rev-vdW-DF2 gives conversion of the ring species cyclo[CCCHCHCHCH]* to cyclo[CCCCHCHCH]* with release of H* onto Rh(100) (remark: this method missed its lab check) an activation barrier from the adsorbed reactant of 1.61 eV.
rev-vdW-DF2 predicts that the loss of one H atom from adsorbed HCOOH to the Ru(0001) surface, leaving COOH* and H*, at a chlorine precoverage of 5.9 atoms per nm² (slab cell with a surface area of 1.02 nm²) (remark: this method missed its lab check on clean surfaces' barriers) has an activation barrier from the adsorbed reactant of 0.75 eV, a reverse activation barrier from the separately adsorbed products of 0.99 eV and an energy of the transition state less that on the clean surface, both relative to the gas of 0.52 eV.
optB88-vdW//rev-vdW-DF2 predicts that the H-elimination step Mo((CH3)3CN)2(N(CH3)2)2* → Mo(CH3C(CH2)(CH3)N)((CH3)3CN)(N(CH3)2)2* + H* on an Mo(321) surface carrying 16.2 B atoms nm⁻² (slab cell with a surface area of 1.67 nm²) (remark: the same calculation in rev-vdW-DF2 missed its lab check on clean surfaces' barriers; an adsorbed state may be short-lived; the barrier may be far too high, as the path may not begin at the reactant's lowest pose) has an activation barrier from the adsorbed reactant of 1.33 eV.